{"compound": "ZnSe", "system": "(110) film, about 8 Å thick", "method": "LDA", "theoretical minimum direct energy gap [eV]": 1.794}